DFT results

The band of the bend of OH bonded to Ga (mixed with the bend of OH bonded to Ga and In; bend of OH bonded to two Zn; one mode per cell) at the reacting site after the step O-AlCl2* + H2O → O-AlCl(OH)* + HCl (earlier: AlCl3 monomer binds at O-H and loses Cl as HCl) on amorphous InGaZnO4 with 6.9 OH per nm² (1.2 nm² cell) was studied in r²SCAN+rVV10 (remark: not checked against measurements; one small patch, and a learned potential made the glass; noisy force constants; the product may have lower forms), where its infrared intensity I$_⊥$ (per cell, field perpendicular to the surface plane) equals 11 km/mol.
The band of the antisymmetric deformation of CH3 bonded to O (6 modes per cell) at the reacting site after the step Si-H* + Hf(OMe)4 → Si-Hf(OMe)3* + MeOH on Si(100)-(2×1):H with one H bonded to each Si of every dimer (1.2 nm² cell) was studied in PBEsol (remark: not checked against measurements; the product may have lower forms; rough, from few k-points), where its per-cell infrared absorption intensity summed over x and y in the surface plane equals 29 km/mol.
The band of the Hf-N stretch of N bonded to two C and Hf (mixed with the rock of CH3 bonded to N; symmetric N-C stretch of CH3 bonded to N; the higher in wavenumber of 2 such; one mode per cell) at the reacting site before the step O-H* + O-Hf(C5H5)(NMe2)2* → (O)2Hf(C5H5)(NMe2)* + HNMe2 (earlier: HfCp(NMe2)3 binds at O-H and loses NMe2 as HNMe2) on amorphous SiO2 with 4.1 OH per nm² (1.5 nm² cell) was studied in PBEsol (remark: not checked against measurements; one small patch, and a learned potential made the glass), where its infrared intensity I$_⊥$ (per cell, field perpendicular to the surface plane) equals 0.6 km/mol.
Within PBEsol, the band of the bend of CH bonded to two C and Ru (mixed with the C-C stretch of CH bonded to two C and Ru; the 4th highest in wavenumber of 6 such; 2 modes per cell) at the reacting site after the step O-H* + RuCp2 → O-Ru(C5H5)* + CpH on hydroxylated monoclinic HfO2(-111), with 2.3 terminal OH and 2.3 bridging OH per nm² (1.3 nm² cell) (remark: not checked against measurements; the product may have lower forms) is found to have an infrared intensity I$_⊥$ (per cell, field perpendicular to the surface plane) of 0.7 km/mol.
Within rev-vdW-DF2, the band of the wag of NH2 bonded to Ga (2 modes per cell) at the reacting site before the step N-H* + SiMe3(NMe2) → N-SiMe3* + HNMe2 on GaN(10-10) with 1 ML NH$_2$ atop surface Ga and 1 ML H atop surface N (one per site) (1.0 nm² cell) (remark: not checked against measurements) is found to have an infrared intensity I$_⊥$ (per cell, field perpendicular to the surface plane) of 10 km/mol.
Within PBEsol, the band of the bend of CH bonded to two C and Co (the 6th highest in wavenumber of 6 such; 5 modes per cell) at the reacting site after the step CoCp(CO)2 → Co(C5H5)(CO)* + CO* on adsorbate-free Mo(110) (1.1 nm² cell) (remark: not checked against measurements; the product may have lower forms) is found to have an infrared intensity I$_⊥$ (per cell, field perpendicular to the surface plane) of 30 km/mol.
Within PBEsol, the band of the Si-O stretch of O bonded to Mo and Si (mixed with the Mo-O stretch of O bonded to Mo and Si; bend of GeH bonded to three Si; one mode per cell) at the reacting site after the step O-H* + MoO2Cl2 → O-MoO2Cl* + HCl on Si0.5Ge0.5(100), with OH on each dimer's Si and H on its Ge, on alternate sides of the row (1.2 nm² cell) (remark: not checked against measurements; one random arrangement of the alloy; the product may have lower forms; rough, from few k-points) is found to have a per-cell infrared absorption intensity summed over x and y in the surface plane of 27 km/mol.
The band of the bend of OH bonded to Ge (2 modes per cell) at the reacting site after the step O-H* + MoO2Cl2 → O-MoO2Cl* + HCl on (OH + H)/Ge(100)-(2×1) with one pair on every dimer and all pairs oriented alike along the row (1.3 nm² cell) was studied in r²SCAN+rVV10 (remark: not checked against measurements; the product may have lower forms), where its infrared intensity I$_⊥$ (per cell, field perpendicular to the surface plane) equals 21 km/mol.
The band of the bend of NH bonded to three Ti (9 modes per cell) at the reacting site after the step N-H* + MoO2Cl2 → N-MoO2Cl* + HCl on TiN(111) with a full layer of NH in place of the next N layer (0.9 nm² cell) was studied in PBEsol (remark: not checked against measurements; an idealized termination; the product may have lower forms), where its infrared intensity I$_⊥$ (per cell, field perpendicular to the surface plane) equals 8.9 km/mol.
Within rev-vdW-DF2, the band of the less bonded N-H stretch of hydrogen-bonded NH2 bonded to Hf and Si (one mode per cell) at the reacting site before the step N-HfCl3* + N2H4 → N-HfCl2(NHNH2)* + HCl (earlier: HfCl4 binds at N-H and loses Cl as HCl) on NH$_2$/NH-terminated β-Si$_3$N$_4$(0001) (6.0 NH$_2$ nm⁻², 6.0 NH nm⁻²) (1.5 nm² cell) (remark: not checked against measurements) is found to have an infrared intensity I$_⊥$ (per cell, field perpendicular to the surface plane) of 0.0 km/mol.
Within rev-vdW-DF2, the band of the Hf-O stretch of O bonded to Hf and three In (mixed with the symmetric In-O stretch of O bonded to Hf and three In; one mode per cell) at the reacting site after the step O-H* + HfCl4 → O-HfCl3* + HCl on bixbyite In$_2$O$_3$(111) hydroxylated to 3.4 bridging OH groups per nm² (1.8 nm² cell) (remark: not checked against measurements; noisy force constants; the product may have lower forms) is found to have an infrared intensity I$_⊥$ (per cell, field perpendicular to the surface plane) of 110 km/mol.
The band of the symmetric Si-F stretch of F bonded to Si (one mode per cell) at the reacting site before the step F* + SiF3* → SiF4 (earlier: SiF4 dissociates at its bond to F) on adsorbate-free Ir(111) (1.0 nm² cell) was studied in rev-vdW-DF2 (remark: not checked against measurements), where its infrared intensity I$_⊥$ (per cell, field perpendicular to the surface plane) equals 81 km/mol.